Computed values

Q: What does r²SCAN give for TiNbPd14 [Cmmm]?
A: The energy of formation is -0.3 eV per atom.